Compound & Theory & Remark & Result \\
\hline
asymmetric 43.1° grain boundary (3 -15 5)/(13 -9 3) (Σ37) in fcc Cu & PBEsol & not checked against measurements & γ$_{GB}$ 1.11 J/m² \\
the (323) twin boundary in C11b MoSi2 & r2SCAN & not checked against measurements & γ$_{GB}$ 1.645 J/m²; areal excess volume 0.18 Å \\
Σ41 (910)[001] symmetric tilt grain boundary in bcc Nb & PBEsol & the same calculation in r2SCAN missed its lab check; may depend on the cell's size & γ$_{GB}$ 0.742 J/m² \\
(11-20) twin boundary in TaN with the WC structure & PBEsol & not checked against measurements & γ$_{GB}$ 0.917 J/m² \\
symmetric [1-10] tilt grain boundary on the (332) plane in beta-tin & RPBE & the same calculation in r2SCAN missed its lab check; sensitive to the k-points & γ$_{GB}$ 0.151 J/m² \\
the Σ17 (530)[001] symmetric tilt grain boundary in C11b WSi2 & r2SCAN & not checked against measurements & γ$_{GB}$ 1.792 J/m²; areal excess volume 0.20 Å \\
the (21-33) twin boundary in hcp Zr & r2SCAN & this method missed its lab check; may depend on the cell's size & γ$_{GB}$ 0.67 J/m²; areal excess volume 0.15 Å \\
the Σ73 (11 5 0)[001] symmetric tilt grain boundary in bcc W & PBEsol & the same calculation in r2SCAN missed its lab check & γ$_{GB}$ 2.920 J/m² \\
Σ5 (001) twist grain boundary in rock-salt ZrN & RPBE & not checked against measurements & γ$_{GB}$ 1.879 J/m² \\
asymmetric tilt GB with tilt axis [110], misorientation angle 24.7° and boundary planes (-6 6 5) and (-7 7 1) in CsCl-type NiAl & RPBE & not checked against measurements; a lower structure may exist & γ$_{GB}$ 1.14 J/m² \\
(012) twin boundary in the monoclinic phase of HfO$_2$ & HSE06 & not checked against measurements; a lower structure may exist; may depend on the cell's size; the boundary is a wide layer & γ$_{GB}$ 1.518 J/m² \\
Σ3 (55-1)/(117)[1-10] asymmetric tilt boundary in a diamond-cubic Si bicrystal & PBEsol & not checked against measurements; may depend on the cell's size & γ$_{GB}$ 0.427 J/m² \\
Σ83 (119)[1-10] symmetric tilt grain boundary in rock-salt TiN & RPBE & not checked against measurements & γ$_{GB}$ 1.794 J/m² \\
Σ83 (119)[1-10] symmetric tilt grain boundary in fluorite NiSi2 & PBEsol & not checked against measurements & γ$_{GB}$ 0.899 J/m² \\
Σ59 (553)[1-10] symmetric tilt grain boundary in rock-salt TaC & PBEsol & not checked against measurements & γ$_{GB}$ 2.246 J/m² \\
Σ83 (119)[1-10] symmetric tilt grain boundary in fcc Au & r2SCAN & this method missed its lab check; may include another fault beside the boundary; a lower structure may exist; may depend on the cell's size & γ$_{GB}$ 0.289 J/m²; areal excess volume 0.23 Å \\